Calculations on InGa₂Al₂N₅ (space group #119) with DFT-r2SCAN (remark: without LO-TO splitting) yield a highest Γ-point phonon frequency of 768 cm⁻¹.